Computed values

## the reaction hfac* + H2O* → Hhfac* + OH* on Ir(100), Hhfac: hexafluoroacetylacetone (enol), hfac: hexafluoroacetylacetonate
RPBE//rev-vdW-DF2 results
remark: a lower minimum lies just before the saddle
activation barrier from the separately adsorbed reactants: 0.32 eV

## reaction Rh(MeCp)(chd)* + O* → Rh(cyclo[C(CH2)CHCHCHCH])(chd)* + OH* on Rh(100), chd: 1,3-cyclohexadiene
RPBE//rev-vdW-DF2 results
remark: an adsorbed state has a lower form, perhaps behind a barrier
activation barrier from the separately adsorbed reactants: 0.79 eV

## reaction Ti(CH3)2Cp2* + H* → Ti(CH3)Cp2* + CH4* on Si/Ti-terminated C54-TiSi2(131) (axes a < b < c)
optB88-vdW//rev-vdW-DF2 results
remark: the same calculation in rev-vdW-DF2 missed its lab check; only an estimate, as no saddle converged
activation barrier from the separately adsorbed reactants: 1.05 eV

## reaction of adsorbed Mo(acac) with adsorbed H to give adsorbed Mo and adsorbed Hacac on Mo(111), Hacac: acetylacetone (enol), acac: acetylacetonate
optB88-vdW//rev-vdW-DF2 results
remark: the same calculation in rev-vdW-DF2 missed its lab check; the saddle is only one stage's, and another may be higher; DFT didn't follow the whole path
activation barrier from the separately adsorbed reactants: 2.20 eV

## the reaction MoBr* + H* → Mo* + HBr* on Mo/Si-terminated tetragonal MoSi2(110)
RPBE//rev-vdW-DF2 results
remark: a lower path, on which other bonds change too, may exist
activation barrier from the separately adsorbed reactants: 2.26 eV

## reaction Hf(N(CH3)2)Cp(NH)* + H* → HfCp(NH)* + HN(CH3)2* on Hf/N-terminated HfN(100)
RPBE//rev-vdW-DF2 results
remark: a lower minimum lies just before the saddle
activation barrier from the separately adsorbed reactants: 1.94 eV

## surface step ZrCl4* + AlH3* → AlH3Cl* + ZrCl3* at the Al-terminated (110) facet of D0_23-type ZrAl3
RPBE//rev-vdW-DF2 results
activation barrier from the separately adsorbed reactants: 1.29 eV